Crystal & Symmetry & System & Functional & Average DOS within approximately ±0.4 eV of the Fermi level [states/eV per atom] \\
\hline
La-Zn-Sn compound La$_5$Zn$_2$Sn & I4/mcm, tetragonal & Cu$_\text{Zn}$ defect, 1 in 8 & DFT (PBEsol) & 1.250 \\
tantalum niobium silicide (TaNb$_2$Si$_2$) & P4/mbm, tetragonal & neutral v$_\text{Nb}$ defect, 30-atom cell & hybrid DFT (HSE06) & 0.328 \\
Hf5Co2Pt & Fmmm & Cu substituting for Co, 1 in 8 & r2SCAN+rVV10 & 0.952 \\
titanium molybdenum telluride (TiMoTe$_4$) & P$\bar{3}$m1, trigonal & I$_\text{Te}$ defect (site 1 of 4), 1 in 24 & SCAN & 0.344 \\
Ca-Mg compound Ca$_4$Mg$_3$ & R$\bar{3}$, rhombohedral & neutral Ca$_\text{Mg}$ defect, 28-atom cell & AM05 & 0.947 \\
Ga$_5$AlN$_3$As$_3$ & P31m, trigonal & Sn$_\text{As}$ defect (next to 1 Al and 3 Ga), 1 in 9 & DFT (r2SCAN) & 0.152 \\
CaYPt2 & P4/mmm & neutral Ca vacancy, 32-atom cell & DFT (r2SCAN) & 0.377 \\
Ba$_4$Ge$_2$O & P2$_1$/m, monoclinic & - & MS-B86bl & 0.303 \\
zirconium aluminum nitride (Zr$_4$AlN$_2$) & Cmcm, orthorhombic & P$_\text{N}$ defect, 25% P & DFT (r2SCAN) & 0.398 \\
L12 NbRu$_3$ & - & W$_\text{Nb}$ defect, 1 in 8 & DFT (r2SCAN) & 1.018 \\
Ti-Nb-Mo compound Ti$_2$NbMo$_3$ & C2, monoclinic & Fe$_\text{Mo}$ defect (next to 6 Mo, 4 Nb and 4 Ti), 1 in 12 & DFT (LDA) & 0.949 \\
calcium germanide (Ca$_5$Ge$_3$) & I4/mcm, tetragonal & Al$_\text{Ge}$ defect (9-fold site), 1 in 12 & DFT (LDA) & 0.485 \\
Au-Ag-Sn compound Au$_6$AgSn & P$\bar{6}$m2, hexagonal & neutral H$_\text{i}$ defect, 24-atom cell & hybrid DFT (HSE06) & 0.235 \\
tin germanide (Sn$_3$Ge$_5$) & P$\bar{4}$3m, cubic & C$_\text{Sn}$ defect, 16.7% C & DFT (r2SCAN) & 0.188 \\
La$_6$PtSe$_3$S$_2$ & P$\bar{1}$, triclinic & neutral Pt$_\text{La}$ defect (next to 2 Pt, 1 S and 3 Se), 36-atom cell & BEEF-vdW & 0.634 \\
Pt2Ge & P31m & Au substituting for Pt (11-fold site), 1 in 18 & DFT (r2SCAN) & 0.164 \\